Calculated properties

DFT-PBEsol predicts that ZrHf2CBN (Pm) ((1,1) superlattice) has a mean bond length at the N site for 6-fold coordination of 2.323 Å and a mean bond length at the B site for 6-fold coordination of 2.335 Å.